ZnGeSb2 (space group P-4m2), sheet, 1 layer
functional: vdW-DF-cx
E_vac − E_F: 4.27 eV

CdNa2Si (space group F-43m), (1 1 0) facet, 9.9 Å film
functional: PBE
E_vac − E_F: 2.70 eV

rutile VO2 (space group P42/mnm), (100) surface, 11.3 Å film
functional: PBEsol
E_vac − E_F: 5.77 eV
experiment: VO2 (P21/c): work function = 4.81 eV

ordered Mg0.75Cd0.25, (0001) film, about 10 Å thick, with Pd for the outermost Cd
functional: WC
E_vac − E_F: 3.49 eV

Ni3Fe, (111) film, about 8 Å thick, with Pt for the outermost Ni
functional: optB88-vdW
E_vac − E_F: 5.63 eV

GaYMg (space group P-62m), (10-10) facet, 18.5 Å film
functional: PBEsol
E_vac − E_F: 3.24 eV

rock-salt YN, (1 1 0) facet, 5.2 Å film
functional: PBEsol
E_vac − E_F: 2.85 eV

Sb, (0001) film, about 11 Å thick, with Bi for the outermost Sb
functional: PBEsol
remark: doubtful
E_vac − E_F: 4.03 eV

IrRu (space group P-6m2), (11-20) facet, 6.8 Å film
functional: PBEsol
E_vac − E_F: 4.72 eV

HfVS4 (space group P2/c), sheet, 2 layers
functional: PBE+D3(BJ)
E_vac − E_F: 5.81 eV

PdFeSi4 (space group R-3m), (11-20) facet, 7.5 Å film
functional: LDA
E_vac − E_F: 4.99 eV

CoPtOSe (space group R3m), (11-20) facet, 6.1 Å film
functional: PBE
E_vac − E_F: 4.92 eV